r2SCAN molecular dynamics run on adsorbate-free monoclinic HfO2(-111), one impact of a neutral 5 eV Cl atom, normal incidence, impact line 0.80 Å from an O atom 1.2 Å below the top and 1.59 Å from a Hf atom 1.2 Å below the top, slab at 0 K, at peak force on the projectile (remark: the total energy wasn't well conserved; one trajectory, not a mean) finished: projectile's kinetic energy = 0.31 eV